According to r2SCAN+rVV10, the reaction O-[C4H12NSi]* + Hf(OtBu)4 → O-Hf(OtBu)3* + [C4H12NSi]OtBu (Hf(OtBu)4 = tetrakis(tert-butoxo)hafnium) at a full inhibitor layer of bis(dimethylamino)dimethylsilane (bound by SiMe2(NMe2)2 + H* → SiC4H12N* + C2H7N; 2.1 per nm²), less one molecule per cell, on amorphous SiO2 surface bearing 4.1 OH groups per nm² (in-plane cell area 1.45 nm²) (remark: not checked against measurements; from a constrained structure, not a true saddle; one patch of a glass that a learned potential made; the reference layer relaxed to a lower form; the slab has a lower form) has a saddle-point energy relative to the isolated reactants of 0.87 eV. At the rev-vdW-DF2//r2SCAN+rVV10 level, the reaction Ru(dmbd)(CO)3 → Ru(CO)3* + dmbd* (Ru(dmbd)(CO)3 = tricarbonyl(2,3-dimethylbutadiene)ruthenium) at a full inhibitor layer of butanethiol (bound by BuSH → C4H9S* + ½ H2; 5.6 per nm²), less one molecule per cell, on clean TiN(100) (in-plane cell area 1.78 nm²) (remark: not checked against measurements; from a constrained structure, not a true saddle; the inhibitors move aside, over an unknown barrier; the reference layer relaxed to a lower form) shows a saddle-point energy relative to the isolated reactants of 4.69 eV and a change in transition-state energy due to the inhibitor (inhibited − uninhibited, most favorable site on each) of 5.18 eV. According to optB88-vdW//r2SCAN+rVV10, the reaction Ru(acac)2(CO)2 → Ru(acac)(CO)2* + acac* (Ru(acac)2(CO)2 = bis(acetylacetonato)dicarbonylruthenium) on amorphous Ta2O5 with 4.7 OH per nm² (1.27 nm² cell) (remark: r2SCAN+rVV10 missed its lab check on barriers; from a constrained structure, not a true saddle; one patch of a glass that a learned potential made; the slab has a lower form) has a saddle-point energy relative to the isolated reactants of 0.14 eV. According to rev-vdW-DF2//r2SCAN+rVV10, the reaction Hf(OtBu)4 → Hf(OtBu)3* + OtBu* (Hf(OtBu)4 = tetrakis(tert-butoxo)hafnium) at a full inhibitor layer of acetic acid (bound by AcOH → C2H3O2* + ½ H2; 7.6 per nm²), less one molecule per cell, on bare Ru(0001) (1.57 nm² cell) (remark: not checked against measurements; from a constrained structure, not a true saddle) has a saddle-point energy relative to the isolated reactants of 3.39 eV, an activation barrier relative to the adsorbed state of 4.00 eV and a change in transition-state energy due to the inhibitor (inhibited − uninhibited, most favorable site on each) of 5.05 eV. At the PBE0-D3(BJ) on r2SCAN+rVV10 geometries level, the reaction Si-O + NH3 → Si-NH2 + H-O of one molecule with one Si-O bond in phosphosilicate glass with one P to eight Si (modelled as Si32P4O74) (mean over 3 typical bonds) (remark: barely checked against measurements; the glass is a bond-switching model; probably about 0.2 eV too low, to judge by coupled cluster on molecules; at some sites the attacked bond doesn't fully break; at some sites a higher saddle may lie on the way) shows a relative TS energy ΔE_TS (w.r.t. the gas-phase reactant and guest-free glass) of 1.90 eV and an energy barrier relative to the most stable pre-reaction complex at the bond of 2.15 eV. At the rev-vdW-DF2//r2SCAN+rVV10 level, the reaction Mo(CO)6 → Mo(CO)6* (between the inhibitors) at a full inhibitor layer of trimethylamine (bound by NMe3 → C3H8N* + ½ H2; 3.3 per nm²) on clean Mo(110) (in-plane cell area 1.54 nm²) (remark: not checked against measurements; the top may be a constrained point on the way into the layer) shows a saddle-point energy relative to the isolated reactants of -0.05 eV. According to r2SCAN+rVV10, the reaction Si-F + HF → Si-F + HF of one molecule with one Si-F bond in FSG (SiOF) with 7 at.% F (modeled as Si36F8O68) (averaged over 3 representative bonds) (remark: barely checked against measurements; the glass is a bond-switching model; probably about 0.2 eV too low, to judge by coupled cluster on molecules) has a relative TS energy ΔE_TS (w.r.t. the gas-phase reactant and guest-free glass) of 1.11 eV and an energy barrier relative to the most stable pre-reaction complex at the bond of 1.57 eV. At the optB88-vdW//r2SCAN+rVV10 level, the reaction O-H* + Mo(NtBu)2(NMe2)2 → O-Mo(NtBu)2(NMe2)* + HNMe2 (Mo(NtBu)2(NMe2)2 = bis(tert-butylimido)bis(dimethylamido)molybdenum) at a full inhibitor layer of (dimethylamino)trimethylsilane (bound by SiMe3(NMe2) + H* → SiC3H9* + C2H7N; 2.7 per nm²), less one molecule per cell, on amorphous Al2O3 with 7.2 OH per nm² (1.11 nm² cell) (remark: not checked against measurements; from a constrained structure, not a true saddle; one patch of a glass that a learned potential made; the slab has a lower form; the true top may be higher) shows a saddle-point energy relative to the isolated reactants of -0.55 eV and a change in transition-state energy due to the inhibitor (inhibited − uninhibited, most favorable site on each) of 0.73 eV. According to ωB97M-V//r2SCAN+rVV10, the reaction Ru(tmm)(CO)3 → Ru(tmm)(CO)2* + CO (Ru(tmm)(CO)3 = tricarbonyl(trimethylenemethane)ruthenium) at a full inhibitor layer of benzotriazole (bound by benzotriazole + NH2* → C6H4N3* + NH3; 3.4 per nm²) on amorphous Si3N4 with 4.3 NH2 and 4.3 NH per nm² (1.16 nm² cell) (remark: not checked against measurements; from a constrained structure, not a true saddle; its edge-sharing tetrahedra may be unusually reactive; one patch of a glass that a learned potential made; the slab has a lower form) has a saddle-point energy relative to the isolated reactants of 2.63 eV, an activation barrier relative to the adsorbed state of 3.32 eV and a change in transition-state energy due to the inhibitor (inhibited − uninhibited, most favorable site on each) of 1.78 eV. According to optB88-vdW//r2SCAN+rVV10, the reaction Ta(NtBu)(NMe2)3 → Ta(NtBu)(NMe2)2* + NMe2* (Ta(NtBu)(NMe2)3 = (tert-butylimido)tris(dimethylamido)tantalum) at a full inhibitor layer of aniline (bound by aniline → C6H6N* + ½ H2; 2.0 per nm²) on clean W(110) (in-plane cell area 1.48 nm²) (remark: not checked against measurements) has a saddle-point energy relative to the isolated reactants of -0.47 eV, an activation barrier relative to the adsorbed state of 0.79 eV, a change in transition-state energy due to the inhibitor (inhibited − uninhibited, most favorable site on each) of 3.25 eV and a reaction energy from the separated reactants to the adsorbed products of -1.29 eV. At the HSE06-D3(BJ)//r2SCAN+rVV10 level, the reaction MoO2Cl2 → MoO2Cl* + Cl* at a full inhibitor layer of butanethiol (bound by BuSH → C4H9S* + H*; 0.8 per nm²) on amorphous HfO2 with no terminating surface groups (in-plane cell area 1.19 nm²) (remark: not checked against measurements; an unconfirmed saddle; one patch of a glass that a learned potential made) shows a saddle-point energy relative to the isolated reactants of -1.54 eV and an activation barrier relative to the adsorbed state of 1.10 eV. According to rev-vdW-DF2//r2SCAN+rVV10, the reaction Ru(acac)2(CO)2 → Ru(acac)2(CO)* + CO* (with further changes of bonds; Ru(acac)2(CO)2 = bis(acetylacetonato)dicarbonylruthenium) on pristine C54-TiSi2(001) (in-plane cell area 1.57 nm²) (remark: r2SCAN+rVV10 missed its lab check on barriers; a lower path may exist; the slab has a lower form) has a saddle-point energy relative to the isolated reactants of -1.92 eV. According to r2SCAN on r2SCAN+rVV10 geometries, the reaction Si-O + NH3 → Si-NH2 + H-O of one molecule with one Si-O bond in methyl-terminated OSG (SiCOH) with Me/Si ≈ 0.33 (Si30C10O55H30 cell) (one bond chosen as representative, 1.61 Å long, coordination 4 O at the attacked Si and 2 Si at the leaving O, angle at that O 132°) (remark: barely checked against measurements; the glass is a bond-switching model; probably about 0.2 eV too low, to judge by coupled cluster on molecules) has a relative TS energy ΔE_TS (w.r.t. the gas-phase reactant and guest-free glass) of 1.86 eV and an energy barrier relative to the most stable pre-reaction complex at the bond of 2.03 eV. At the PBE0-D3(BJ) on r2SCAN+rVV10 geometries level, the reaction Si-N + HF → Si-F + H-N of one molecule with one Si-N bond in vitreous Si2N2O (one representative 1.75 Å bond, attacked Si coordinated by 1 O and 3 N, leaving N by 3 Si at 87° and 134° to that bond) (remark: barely checked against measurements; a learned potential made the glass; other bonds change too; probably about 0.2 eV too low, to judge by coupled cluster on molecules; the highest of 3 saddles) shows a relative TS energy ΔE_TS (w.r.t. the gas-phase reactant and guest-free glass) of 1.57 eV and an energy barrier relative to the most stable pre-reaction complex at the bond of 2.04 eV. At the r2SCAN+rVV10 level, the reaction HfCp(NMe2)3 → Hf(C5H5)(NMe2)2* + NMe2* (HfCp(NMe2)3 = (cyclopentadienyl)tris(dimethylamido)hafnium) at a full inhibitor layer of butyl(dimethylamino)dimethylsilane (bound by SiMe2(nBu)(NMe2) → SiC8H20N* + ½ H2; 1.3 per nm²), less one molecule per cell, on clean Cu(111) (in-plane cell area 1.48 nm²) (remark: not checked against measurements; the inhibitors move aside, over an unknown barrier) shows a saddle-point energy relative to the isolated reactants of -0.38 eV, an activation barrier relative to the adsorbed state of 0.90 eV, a change in transition-state energy due to the inhibitor (inhibited − uninhibited, most favorable site on each) of 0.39 eV and a reaction energy from the separated reactants to the adsorbed products of -1.32 eV. At the r2SCAN+rVV10 level, the reaction Si-N + CH3OH → Si-OCH3 + H-N of one molecule with one Si-N bond in amorphous Si36N22C28H54 (SiCN:H, [H] = 39 at.%) (for one 1.76 Å Si–N linkage taken as typical, its attacked Si having 4 bonds to N and its outgoing N having 1 to H and 2 to Si, at 112° and 113° to the linkage) (remark: barely checked against measurements; the glass is a bond-switching model; probably about 0.2 eV too low, to judge by coupled cluster on molecules; the highest of 2 saddles) shows a relative TS energy ΔE_TS (w.r.t. the gas-phase reactant and guest-free glass) of 2.28 eV and an energy barrier relative to the most stable pre-reaction complex at the bond of 2.95 eV.